First-principles data

BaSrCa2O2Te2 (P3m1, No. 156)
functional: TASK
m_e*: 0.51 mₑ

BiSb3Te4S2 (Pm, No. 6)
functional: MGGAC
m_e*: 0.15 mₑ